Simulation summary

With r2SCAN meta-GGA, we obtain for TiNi₂Rh [P4/mmm, No. 123] a maximum local magnetic moment of 0.42 μB, a spontaneous magnetization of 0.17 T, a spin polarization ratio at the Fermi energy (absolute value) of 58 % and a magnetic energy difference ΔE = E_other − EFM (lowest-energy other order) of 23 meV per magnetic atom.
With r2SCAN meta-GGA, we obtain for 6H-strontium manganese trioxide [P6₃/mmc, No. 194] a maximum local magnetic moment of 2.39 μB, a spontaneous magnetization of 0.00 T and a magnetic energy difference ΔE = E_other − EFM (lowest-energy other order) of -97 meV per magnetic atom. In experiments on SrMnO3 (cubic, Pm-3m), the ordered moment is 2.6 μB (for Mn, 77 K).
Calculations on Y₃TcO₇ [Amm2, No. 38] with r2SCAN meta-GGA yield a maximum local magnetic moment of 0.99 μB, a spontaneous magnetization of 0.00 T and a magnetic energy difference ΔE = E_other − EFM (lowest-energy other order) of -30 meV per magnetic atom.
Calculations on Co2VSi [Fm-3m] with r2SCAN meta-GGA yield a maximum local magnetic moment of 1.20 μB, a spontaneous magnetization of 0.784 T, a spin polarization ratio at the Fermi energy (absolute value) of 100 % and a magnetic energy difference ΔE = E_other − EFM (lowest-energy other order) of 99 meV per magnetic atom.
Calculations on ZnFeSi₂O₆ [C2/c, No. 15] with r2SCAN+U yield a maximum local magnetic moment of 3.43 μB, a spontaneous magnetization of 0.00 T and a magnetic energy difference ΔE = E_other − EFM (lowest-energy other order) of -1 meV per magnetic atom.
With r2SCAN meta-GGA, we obtain for Fe3Pd4Cu [P4/mmm] a maximum local magnetic moment of 3.44 μB, a spontaneous magnetization of 1.18 T, a spin polarization ratio at the Fermi energy (absolute value) of 50 % and a magnetic energy difference ΔE = E_other − EFM (lowest-energy other order) of 49.2 meV per magnetic atom.
Calculations on Rb₂Cu₂Cl₅ [Pnma, No. 62] with HSE06 hybrid DFT (remark: the magnetic order is undecided) yield a maximum local magnetic moment of 0.67 μB, a spontaneous magnetization of 0.04 T and a magnetic energy difference ΔE = E_other − EFM (lowest-energy other order) of 0.0 meV per magnetic atom.
With r2SCAN meta-GGA, we obtain for Co₃RuGa₄ [Pmmm, No. 47] a maximum local magnetic moment of 0.90 μB, a spontaneous magnetization of 0.00 T and a spin polarization ratio at the Fermi energy (absolute value) of 0.00 %.